Computed values

PBEsol on HSE06 geometries predicts that the As-vacancy pair (As_Si–V_Si) in α-quartz O2Si (space group P3221) (charge 0, spin 1/2, about C1 symmetry, nucleus: Si with 4 O at 1.61 to 1.62 Å, 3.12 Å from the atom with the most spin) (remark: the isotropic part lacks core polarization) has an isotropic ²⁹Si hyperfine coupling a of 0.16 MHz and an axial ²⁹Si hyperfine coupling b (A∥ = a + 2b) of -0.40 MHz.
PW6B95-D3(BJ)//ωB97X-D3(BJ) gives the gas-phase silylation reaction NbF5 + SiH2Cl2 → Nb(SiHCl2)F4 + HF (remark: not checked against measurements) an activation enthalpy at 298 K (from separated reactants, singlet path) of 157.0 kJ/mol.
RPBE on rescaled r2SCAN geometries predicts that the bound F–vacancy pair, with the vacancy on the Pt site, in cubic Al2Pt (space group Fm-3m) (F adjacent to 2 Al) (remark: not checked against measurements; a lower, broken-up form of the interstitial isn't counted) has a binding energy of interstitial F to the vacancy (positive if they attract, without zero-point energy) of 2.21 eV and a binding energy of interstitial F to the vacancy (positive if they attract, with zero-point energy from r2SCAN) of 2.22 eV.
r2SCAN predicts that an In atom (bonded to 5 O at 2.04 to 2.33 Å) in amorphous In-Zn oxide (In:Zn = 1:1) (defect-free, quenched sample 2) (remark: such values missed their lab check, which had only other elements; a learned potential made the glass; the sign means little, as η is near 1) has a quadrupole coupling C_Q of ¹¹⁵In of -276 MHz and a field-gradient asymmetry η of 0.99.
HSE06+rVV10 on r2SCAN+rVV10 geometries gives one Ga atom on free-standing pristine monolayer 1H-MoSe2 (remark: the same calculation in r2SCAN+rVV10 missed its lab check) a binding energy (at its deepest site, against the free atom, positive if bound) of 1.35 eV and an energy relative to the free atom (at the transition state for passing through) of 1.59 eV.
transition-state theory on r2SCAN+rVV10 (no better than guessing on published processes) predicts that the initial uptake of bis(ethylcyclopentadienyl)ruthenium after the inhibitor butylphosphonic acid (100 Pa; a layer with a one-molecule gap in each cell wherever it stays, which leaves SiOCH with none) on bare Cu(111) versus methylated amorphous SiO2 (a model of SiOCH), with 2.8 Si-CH3 and 1.4 OH per nm² (precursor at 10 Pa) (remark: this method missed its lab check on sticking probabilities; first steps on ideal surfaces, not a film's selectivity; one patch of a glass that a learned potential made; the slab may have a lower form; this approach missed its lab check on selectivity; uptake on Cu(111) is rough; uptake on SiOCH may be too high) has a log10 of the uptake rate on Cu(111) over that on SiOCH (250 °C) of -5.5 and a log10 of the uptake rate on Cu(111) over that on SiOCH (350 °C) of -5.3.
TASK predicts that O-vacancy defect near the interface of an amorphous Al2O3 film on amorphous InGaZn4O7 (1.0 Å deep in a-InGaZn4O7, measured from interface 1) (remark: one site in one model; the glass itself may hold the carrier; a lower structure may be missing; the same calculation in HSE06 missed its lab check) has a transition level above valence band of amorphous InGaZn4O7 (+2/0) of 1.92 eV.
LDA gives wurtzite Al0.75Sc0.25N with Zn on 2.08% of the cation sites and Zr on 2.08% of the cation sites (stress-free, one quasi-random Al34Sc12ZrZnN48 cell) (remark: the same calculation in r2SCAN+rVV10 missed its lab check) an electromechanical coupling kt² of 19.1 %.
rev-vdW-DF2//r2SCAN+rVV10 predicts that bis(ethylcyclopentadienyl)ruthenium adsorbed on a full inhibitor layer of aniline (bound by aniline + OH* → C6H6N* + H2O; 4.5 per nm²) on amorphous Al2O3 with 7.2 OH per nm² (1.11 nm² cell) (remark: not checked against measurements; one patch of a glass that a learned potential made; the slab has a lower form) has a molecular adsorption energy (negative if bound) of -0.60 eV.
r2SCAN+rVV10 predicts that the reaction [CH3S]* + MoCl5 → Cl* + [CH3S]MoCl4 at a full inhibitor layer of methanethiol (bound by MeSH → CH3S* + ½ H2; 7.8 per nm²) on bare Mo(110) (1.54 nm² cell) (remark: not checked against measurements; from a constrained structure, not a true saddle; the adsorbed precursor is ionized, so this holds only at about one per cell) has an activation barrier (from the adsorbed state) of 1.70 eV.
optB88-vdW//rev-vdW-DF2 predicts that Ta(CH3O)* on Si-terminated TaSi2(10-12) (remark: the same calculation in rev-vdW-DF2 missed its lab check) has a formation energy (against Ta(s), CH4(g), H2O(g) and H2(g)) of -0.39 eV.
transition-state theory on r2SCAN+rVV10 (no better than guessing on published processes) gives the initial uptake of HfCl4 after the inhibitor bis(dimethylamino)dimethylsilane (100 Pa; a layer with a one-molecule gap in each cell wherever it stays, which leaves Co(0001) with none) on pristine Co(0001) compared to a-SiO2 with a surface OH density of 4.1 per nm² (P_prec = 10 Pa) (remark: this method missed its lab check on sticking probabilities; first steps on ideal surfaces, not a film's selectivity; one patch of a glass that a learned potential made; the slab has a lower form; this approach missed its lab check on selectivity; uptake on Co(0001) may be too high; uptake on SiO2 may be too high) a log10 of the uptake rate on Co(0001) over that on SiO2 (150 °C) of 0.1, a log10 of the uptake rate on Co(0001) over that on SiO2 (250 °C) of 0.5 and a log10 of the uptake rate on Co(0001) over that on SiO2 (350 °C) of 1.1.
HSE06 gives a Hf atom (bonded to 5 O at 1.95 to 2.18 Å; 3.2 Å into the amorphous HfO2 from the interface) in a stack of a-HfO2-coated a-In2O3 (remark: one small model of the interface) an intrinsic-atomic-orbital (IAO) charge of Hf (ground state) of 1.58 e.
ωB97M-V/SMD//B3LYP-D4 gives the intermediate in the aqueous cleavage of the Ge-H bond of Ge(GeH3)2F-H (a cluster model of germanium) by HF (3 further explicit waters, etchant at 1 mol/L, associative path; at this point: adduct) a Ge-H Wiberg bond order (bond to the leaving group) of 0.94, an intrinsic atomic orbital charge on the central Ge of 0.63 e and an intrinsic atomic orbital charge on the leaving H of -0.09 e.
HSE06 predicts that hydrogen interstitial near the heterointerface of an amorphous SiO2 film on amorphous InGaZnO4 (1.9 Å inside a-InGaZnO4 from interface 2, O coordination number 1 (q = +1) and 1 (q = -1)) (remark: one site in one model; shallow levels aren't counted) has a stable charge across the gap of amorphous InGaZnO4 of 1 e.
r2SCAN-D4//ωB97X-D3(BJ) predicts that the gas-phase electron-impact dissociative ionization CrS2 + e⁻ → S⁺ + CrS + 2e⁻ (remark: not checked against measurements) has a thermochemical threshold energy at 0 K of 14.13 eV.
B2GP-PLYP-D3(BJ)//ωB97X-D3(BJ) gives the gas-phase dissociative ionization e⁻ + PH(tBu) → PH⁺ + tBu + 2 e⁻ (remark: not checked against measurements) a thermochemical threshold energy at 0 K of 12.59 eV.
r2SCAN+rVV10 gives aluminum and tantalum co-doped tetragonal-phase Hf0.5Zr0.5O2 (P42/nmc), at 12.5% and 12.5% of cation sites, respectively (fully relaxed, single Hf12Zr12Al4Ta4O64 SQS) (remark: not checked against measurements; the tetragonal cell is distorted, and is tetragonal only on average) a Hill bulk modulus of 166 GPa and a Hill shear modulus of 59 GPa.
r2SCAN+rVV10 predicts that the ligand transfer F* + GeCl4 → Cl* + GeFCl3, which hands Cl to a top Al atom (originally bonded to 6 F) on α-AlF3(01-12) at its sixfold site (1.92 nm² cell) (remark: the saddle may be that of another motion) has a zero-point correction to the activation barrier (from the adsorbed state) of -0.03 eV and a zero-point correction to the transition-state energy (relative to the separated reactants) of 0.00 eV.
PBEsol predicts that Cr at the (10-12)[1-210] symmetric tilt grain boundary in hcp Ru (one solute atom per 0.69 nm²) (remark: only its sign in r2SCAN was checked against measurements) has a Rice-Wang change in the work of separation per solute atom (negative if embrittling) (solute at its most stable site on either fracture surface) of 0.77 eV.
ωB97M-V without VV10//ωB97X-D3(BJ) gives gaseous GeHCl (name: chlorogermylene) (remark: not checked against measurements) a mean static electronic polarizability of 7.22 Å³.
r2SCAN+rVV10 gives the Se monovacancy in 2% biaxially tensile-strained freestanding single-layer 2H-WSe2 (remark: such values missed their lab check) a transition level above valence band (0/-1) of 1.47 eV, a transition level below conduction band (0/-1) of -0.02 eV and a transition level relative to the vacuum level (0/-1) of -3.97 eV.
ωB97M-V//ωB97X-D3(BJ) gives the gas-phase dissociation InCl2(OSiMe3)⁻ → InCl(OSiMe3) + Cl⁻ (remark: not checked against measurements) a dissociation energy at 0 K of 2.47 eV.
r2SCAN ΔSCF on r2SCAN+rVV10 geometries gives a surface Ti atom (bonded to 5 N, and to N of the adsorbate; level with the adsorbate-free surface's top heavy atom; one of 2 alike) beside intact adsorbed Hf(NMe2)4 on bare TiN(100) (coverage 0.86 per nm²) (remark: its lab check passed, but had no case like this; its calibration, in a metal, may not carry over) a core-level Ti 2p3/2 binding energy (from the Fermi level, calibrated to one measured line) of 454.91 eV.
B2GP-PLYP-D3(BJ)//ωB97X-D3(BJ) gives the gas-phase DI channel e⁻ + TeH(SH) → 2e⁻ + Te(SH)⁺ + H (remark: not checked against measurements; a ground state's spin is unsure) a thermochemical threshold energy at 0 K of 10.94 eV.
binary-encounter-Bethe (BEB) theory on Hartree-Fock orbitals with an ωB97M-V threshold gives gaseous (SiCl3)2O (name: hexachlorodisiloxane) (remark: not checked against measurements) a total electron-impact ionization cross section at 12 eV of 0.0367 Å², a total electron-impact ionization cross section at 15 eV of 1.58 Å², a total electron-impact ionization cross section at 20 eV of 6.85 Å², a total electron-impact ionization cross section at 30 eV of 14.6 Å², a total electron-impact ionization cross section at 50 eV of 21.2 Å² and a total electron-impact ionization cross section at 70 eV of 22.7 Å².
harmonic transition-state theory on RPBE//rev-vdW-DF2 predicts that the dissociation of adsorbed SiF4 into adsorbed SiF3 and F on the Co/Si-terminated CoSi(100) surface (remark: DFT didn't follow the whole path; the reactant is unbound in this method, so this means little) has a log10 of the forward rate constant in s⁻¹ (200 °C) of -0.3, a log10 of the forward rate constant in s⁻¹ (300 °C) of 1.8 and a log10 of the forward rate constant in s⁻¹ (400 °C) of 3.3.
r2SCAN+rVV10 gives a neutral In atom on Al's site in clean AlN(11-20) (1.07 nm² cell) (remark: this method missed its lab check) a segregation energy from the fifth atomic layer to the top atomic layer (negative if favourable) of -0.73 eV, a segregation energy from the fifth atomic layer to the second atomic layer (negative if favourable) of -0.04 eV, a segregation energy from the fifth atomic layer to the third atomic layer (negative if favourable) of -0.12 eV and a segregation energy from the fifth atomic layer to the fourth atomic layer (negative if favourable) of 0.03 eV.
HSE06 on r2SCAN geometries predicts that an O atom (bonded to 2 In and 2 Zn; 3.64 Å from the defect) (the lower in coupling of 2 such) at an O vacancy holding one H (charge -1; as H on metal; the missing O was bonded to 1 In, 1 Ga and 1 Zn; nearest metals In at 1.7 Å, In at 2.0 Å, In at 2.3 Å, Zn at 2.3 Å and Zn at 3.7 Å) in amorphous In-Ga-Zn oxide (In:Ga:Zn = 5:1:6) (remark: such values missed their lab check; a learned potential made the glass; the structure isn't a minimum in HSE06; metals trap two of the electrons, and in HSE06 such forms are almost never as stable as charge +1) has a quadrupole coupling C_Q of ¹⁷O of -3.54 MHz.
r2SCAN with semicore states gives a Ga atom (bonded to 4 O at 1.80 to 1.88 Å) (the 3rd highest in coupling of 3 such) in non-crystalline InGaZnO4 (quenched structure 3, no defects) (remark: such values missed their lab check; a learned potential made the glass) a quadrupole coupling C_Q of ⁷¹Ga of -13.9 MHz.
r2SCAN+rVV10 predicts that the band of the torsion of CH3 bonded to N (mixed with the skeletal bend at Hf bonded to three N and Si; motion of the slab's own bonds; 4 modes per cell) at the reacting site after the step Si-H* + Hf(NMe2)4 → Si-Hf(NMe2)3* + HNMe2 on (2×1)-reconstructed Si0.5Ge0.5(100) surface with each dimer atom capped by a single H (slab model with a cell area of 1.2 nm²) (remark: one random arrangement of the alloy; the product may have lower forms) has a share of the named motion in the band of 47 %.
r2SCAN ΔSCF predicts that an O atom (neighbours Zn at 1.94 Å (which has 4 O), Zn at 2.00 Å (4 O), Zn at 2.09 Å (5 O), In at 2.17 Å (5 O)) in In-Zn-O in the amorphous phase (In:Zn at. ratio 1:5) (quenched structure 2, no defects) (remark: not checked against measurements; a learned potential made the glass) has a core-level O 1s binding-energy shift (relative to its element's mean in the defect-free film) of 0.16 eV.